Computed values

At the GGA-PBE level, Lu [P63/mmc] shows a density of states within about 0.2 eV of the Fermi level of 1.716 states/eV per atom and a mean Fermi velocity of 2.989 10⁵ m/s.
In experiments on unstrained OsS2 (pyrite, Pa-3), the optical gap is 2.0 eV (polycrystal). At the HSEsol level, osmium(IV) sulfide (OsS2) [Pa-3] (on the lattice of FeS2) (remark: doubtful: the step to a band edge, which was taken from another method's bands, may not hold here) shows a calculated band gap of 0.72 eV.
According to GGA-PBEsol, half-Heusler RuZrSb has a density of states within about 0.2 eV of the Fermi level of 1.375 states/eV per atom, a mean Fermi velocity of 2.766 10⁵ m/s, a shear modulus (Hill average) of 49.69 GPa, a Young's modulus (Hill average) of 134.3 GPa, an elastic constant C11 of 230.5 GPa and an elastic constant C12 of 111.3 GPa.
At the LDA level, Al3RuNi2 [P-3m1] shows a density of states within about 0.4 eV of the Fermi level of 0.488 states/eV per atom, a highest zone-centre vibration of the computed cell of 378.6 cm⁻¹ and an energy of mixing from RuAl and NiAl in the Pm-3m structure of 5.920 meV/atom.
When ZnS (zinc blende, F-43m) at ambient pressure is measured, the band gap is 3.7 eV. According to LDA, sphalerite (zinc monosulfide) (at 2.5 GPa) has a calculated smallest direct gap of 2.186 eV.
According to PET-OMAD-S (machine-learned potential), Ga3Ni2 [P-3m1] (+1% biaxial strain in the (0001) plane) has an energy relative to the unstrained cell of 2.156 meV/atom and a mean in-plane stress, positive in tension of 2.515 GPa.
At the GGA-PBEsol level, Rh2AgNi [I4/mmm] (on the lattice of NiAgCu2) shows a density of states within about 0.2 eV of the Fermi level of 1.478 states/eV per atom, a mean Fermi velocity of 2.928 10⁵ m/s, a largest spin moment on one atom of 0.000 μB, a Drude plasma energy (mean over directions) of 5.987 eV, a Drude plasma energy (in the basal plane) of 6.269 eV and a Drude plasma energy (along c) of 5.377 eV.
According to GGA-PBEsol, fcc elemental cadmium (remark: doubtful) has a density of states within about 0.4 eV of the Fermi level of 0.370 states/eV per atom.